First-principles data

* MnGe4S5 (space group I4), spins alternating (110) planes: DFT-r2SCAN magnetic moment per atom 0.00 μ_B/atom
* CoPd5 (space group P-62m), spins up-up-down: TM magnetic moment per atom 0.23 μ_B/atom
* silver thallium cobalt chloride (AgTlCoCl4) (space group I-4, #82), spin-parallel state: PBEsol+U magnetic moment per atom 0.43 μ_B/atom
* Fe-Co-Pt compound FeCoPt2 (space group P4/mmm, #123), in the MoCoPt2 lattice: DFT-PBEsol magnetic moment per atom 1.38 μ_B/atom
* Fe7Ni2 (space group P-31m): DFT-HSE06 magnetic moment per atom 2.54 μ_B/atom
* Fe6NO (space group R-3): vdW-DF-cx magnetic moment per atom 1.48 μ_B/atom
* ZrNb3CrN5 (space group Imm2): PBEsol+SOC magnetic moment per atom 0.15 μ_B/atom
* RhCo6Pt (space group P-6m2): DFT (LDA) magnetic moment per atom 1.34 μ_B/atom
* Mn3Pt5 (space group P2/m), +1% biaxial strain in the (001) plane, other dimensions held: HISS magnetic moment per atom 0.00 μ_B/atom
* gadolinium copper oxide (Gd2CuO4) (space group I4/mmm, #139), 8 GPa: DFT-HSE06 (remark: doubtful: a missing or small moment may come from starting with too little spin, or none) magnetic moment per atom 1.99 μ_B/atom
* neodymium vanadium oxide (NdVO3) (space group Pm-3m, #221): DFT-r2SCAN (remark: doubtful) magnetic moment per atom 1.00 μ_B/atom
* CoAg2SiTe4 (space group I-42m, #121), (001) in-plane biaxial strain of +2.4%: vdW-DF-cx magnetic moment per atom 0.36 μ_B/atom
* FeCoAl (space group P3m1): DFT-PBEsol magnetic moment per atom 0.73 μ_B/atom
* Ni (space group Fm-3m), +1.5% uniaxial strain along [111]: DFT-r2SCAN magnetic moment per atom 0.72 μ_B/atom [lab value: unstrained Ni (Fm-3m): saturation moment per atom 0.6 μB (bulk)]
* Ti-Co-Cu-Al compound Ti4CoCu8Al3 (space group P4/mmm, #123), 4 GPa: DFT-HSE06 (remark: doubtful: the cell isn't fully relaxed) magnetic moment per atom 0.39 μ_B/atom
* iron germanide (Fe13Ge3) (space group Pm-3m, #221): DFT-HSE06 magnetic moment per atom 2.29 μ_B/atom
* EuFCl (space group P4/nmm), +1% uniaxial strain along [001]: DFT-PBEsol magnetic moment per atom 2.33 μ_B/atom
* Cs2NaSmCl6 (space group Fm-3m), at 6 GPa: DFT-r2SCAN magnetic moment per atom 0.50 μ_B/atom
* Mg-Sc-Co compound MgSc2Co (space group P4/mmm, #123): HSEsol magnetic moment per atom 0.27 μ_B/atom
* yttrium copper cobalt germanide (YCuCoGe2) (space group I-4m2, #119): DFT (LDA) magnetic moment per atom 0.06 μ_B/atom
* cadmium manganese selenide (CdMnSe2) (space group R3m, #160): DFT-r2SCAN (remark: not the ground state) magnetic moment per atom 1.25 μ_B/atom
* uranium iridium germanide (UIrGe2) (space group Immm, #71): PBEsol+SOC (remark: doubtful) magnetic moment per atom 0.34 μ_B/atom
* HfTa2Fe3 (space group P4/mmm): TPSS magnetic moment per atom 0.32 μ_B/atom
* Nb-Mn-Ni compound NbMnNi2 (space group I4/mmm, #139): AM05 magnetic moment per atom 0.56 μ_B/atom
* Mn-Rh-Cu compound MnRh5Cu2 (space group I4/mmm, #139): HSEsol magnetic moment per atom 0.41 μ_B/atom
* calcium iron lead oxide (Ca2FePbO6) (space group I4/m, #87), in the Sr2FePbO6 lattice: r2SCAN-L magnetic moment per atom 0.31 μ_B/atom
* strontium cobalt platinum oxide (Sr3CoPtO6) (space group R-3c, #167): DFT (LDA) magnetic moment per atom 0.27 μ_B/atom
* D023 MnPd3 (space group I4/mmm), -3% biaxial strain in the (001) plane: DFT-r2SCAN magnetic moment per atom 1.21 μ_B/atom
* Sc-Mn-Ga compound ScMn2Ga4 (space group I4/mmm, #139): AM05 magnetic moment per atom 0.58 μ_B/atom
* β-V2Mn2O7 (space group C2/m, #12): WC+U magnetic moment per atom 0.91 μ_B/atom
* GaMnNO (space group Pca2_1, #29): AM05 (remark: not the ground state) magnetic moment per atom 1.25 μ_B/atom
* CrPS4, sheet: DFT-r2SCAN magnetic moment per atom 0.50 μ_B/atom